Computed values

B3LYP-D4/C-PCM run on the first transition state in the aqueous cleavage of the Ge-H bond of GeH3-H by OH⁻ with N(CH3)4⁺, 3 further explicit waters, etchant at 1 mol/L, its parts already together, associative path; at this point: Ge-O forms (remark: the vibrations don't confirm a saddle) finished: Ge-H bond distance (bond to the leaving group) = 1.643 angstrom, imaginary frequency magnitude = 4 cm-1, length of the partially formed Ge-O bond = 2.270 angstrom, ∠(forming bond, bond to LG) = 177 degrees